First-principles data

crystal; space group; theory; ρ [g/cc]; energy above the lowest-energy combination of other phases [meV per atom]; E_coh [eV/atom]; N(E_F) [per eV per atom]
Al8Fe4Zr; I4/mmm; DFT-r2SCAN; 4.82; -30; 4.47; 0.40